| formula | space group | functional | remark | result |
|---|---|---|---|---|
| Cu$_2$P$_7$ | #12 | r2SCAN | - | static permittivity 13.1 |
| MgCu2-type BaPd$_2$ | - | r2SCAN | - | highest phonon frequency 184 cm-1; mean phonon frequency 101 cm-1; Debye temperature of the mean phonon frequency 194 K; widest phonon gap 0 cm-1; zero point energy 18.8 meV/atom; isochoric specific heat at 298 K 0.209 J/(g K) |
| K$_2$P$_2$S$_6$ | #71 | r²SCAN+rVV10 | - | energy of formation -0.80 eV/atom |
| In5As3S3 | Pmm2 | r²SCAN+rVV10 and r²SCAN | signs depend on the cell's orientation | piezoelectric stress coefficient (e15) -0.22 C/m²; piezoelectric stress coefficient (e24) -0.27 C/m²; piezoelectric stress coefficient (e31) 0.05 C/m²; piezoelectric stress coefficient (e32) -0.04 C/m²; piezoelectric stress coefficient (e33) 0.02 C/m² |